DFT results

crystal	symmetry	system	method	remark	result
Cd6S2SeTe3	P3m1	[0001] axis strained uniaxially by -1%	Stillinger-Weber (force field)	-	strain energy per atom 0.712 meV atom⁻¹; uniaxial normal stress (compression negative) -0.767 GPa
Y2S2Te	I4/mmm	-	MACE-MPA-0 (machine-learned potential)	-	formation enthalpy -1.6 eV atom⁻¹
LaMnSiN	P4/nmm	spin-polarized, FM	DFT (PBEsol)	-	formation enthalpy -1.0 eV atom⁻¹
AgCd2InS4	I-42m	-	hybrid DFT (HSE06)	-	calculated bandgap 1.8 eV
ScCu4As2	P4_2/mnm	-	DFT (r2SCAN)	-	formation enthalpy -0.4 eV atom⁻¹
In2NiFeF7	Imm2	-	PBE+U	-	volume 16 A^3/atom
NbGeC2	P3m1	+2% biaxial strain in (0001), no Poisson relaxation	DFT (r2SCAN)	-	near-Fermi-level density of states (DOS, window half-width ≈ 0.4 eV) 0.305 states/eV per atom; strain energy per atom 13.47 meV atom⁻¹; ⟨σ_∥⟩ (tension positive) 8.079 GPa
Ba2MnZn2As2O2	I4/mmm	magnetic moments reversed on every other (110) plane	N12	-	magnetic moment 0.0 μB per atom
AgPSe	Pnma	+0.8% biaxial strain in the (001) plane	DFT (PBEsol)	-	near-Fermi-level density of states (DOS, window half-width ≈ 0.4 eV) 0.174 states/eV per atom; strain energy per atom 0.550 meV atom⁻¹; ⟨σ_∥⟩ (tension positive) 0.529 GPa
NbAsO5	P4/nmm	-	DFT (r2SCAN)	-	effective mass of electrons 1.42 m_0
RuZn	Pm-3m	-	DFT (PBEsol)	doubtful	near-Fermi-level density of states (DOS, window half-width ≈ 0.2 eV) 1.228 states/eV per atom; avg. Fermi velocity v_F 3.981 10⁵ m/s; largest atomic spin magnetic moment 0.707 μ_B
V4Mn3Ru	Pmmm	-	DFT (PBEsol)	-	near-Fermi-level density of states (DOS, window half-width ≈ 0.2 eV) 0.599 states/eV per atom
CaHgSn	P6_3/mmc	fixed CaZnSn cell	DFT (PBEsol)	-	⟨d_NN⟩ 2.851 Å; average Hg-site bond length (3 nearest neighbors) 2.631 Å
YTaS4	P2/m	-	r2SCAN+D3(BJ)	-	density ρ 4.806 g/cm3; ⟨d_NN⟩ 2.487 Å; length of lattice vector a 5.768 Å; cell length b 3.647 Å; lattice constant c 6.540 Å; ∠(a, c) of the conventional cell 91.00 °
MoMn2Al5	I4/mmm	-3% uniaxial strain along [100]	DFT (r2SCAN)	-	magnetic moment 0.6 μB per atom
ZrRuSi	P-62m	+4.5% uniaxial strain along [11-20]	DFT (r2SCAN)	-	average transverse strain -1.218 %
CsLaTe2	P6_3/mmc	-	DFT (PBEsol)	-	density ρ 5.261 g/cm3; ⟨d_NN⟩ 3.356 Å; length of lattice vector a 4.684 Å; lattice constant c 17.51 Å; average La-site bond length (6 nearest neighbors) 3.215 Å
GeP2	Pa-3	-	DFT (PBEsol)	-	volume 17 A^3/atom
Gd2AgZn	P4/mmm	-2% biaxial strain in the (001) plane	hybrid DFT (HSE06)	-	magnetic moment 3.8 μB per atom
AuPF6	C2/c	-	DSH	-	calculated bandgap 7.6 eV
rutile-type ZrO2	-	-	rigid-ion Morse (force field)	-	relative energy E_rel (reference: P3121 structure) -867.0 meV atom⁻¹
V2Cr4C3N3	P3m1	-	PET-OMat-S (machine-learned potential)	-	volume 8 A^3/atom
InSb3Al4N8	R3m	fixed InGa3Al4N8 cell	DFT (r2SCAN)	doubtful: the gap is so narrow that the bands may be crossed or inverted	calculated bandgap 0.0 eV
Na2TlNbO4	I-42m	(110)-plane biaxial strain: +2%	hybrid DFT (HSE06)	-	calculated bandgap 4.5 eV
Nb2ZrTaW4Si4	Amm2	-	optB88-vdW	-	near-Fermi-level density of states (DOS, window half-width ≈ 0.4 eV) 0.729 states/eV per atom
Ga4AlP5	I-4m2	at 6 GPa	DFT (PBEsol)	doubtful	real refractive index (193 nm) 1.216
Sb2S3	-	sheet, fixed Sb2Se3 cell	HSE06@PBE	-	calculated direct band gap 1.694 eV
PtNiAl2	Pm-3m	-	hybrid DFT (HSE06)	-	calculated bandgap 0.0 eV
Ag6SbNbS8	P-4m2	-	MACE-MPA-0 (machine-learned potential)	-	volume 32 A^3/atom
KLaCl4	P4/mmm	fixed KLaBr4 cell	BEEF-vdW	-	elastic stiffness coefficient c11 30.75 GPa; elastic stiffness coefficient c12 14.95 GPa; elastic stiffness coefficient c13 0.78 GPa; elastic stiffness coefficient c33 21.30 GPa; elastic stiffness coefficient c44 -15.85 GPa
V2CrSi6	C222	+3% biaxial strain in (100), no Poisson relaxation	OFR2	-	near-Fermi-level density of states (DOS, window half-width ≈ 0.2 eV) 0.622 states/eV per atom
LaMg5Ga2	Immm	-	SevenNet-0 (machine-learned potential)	-	volume 23 A^3/atom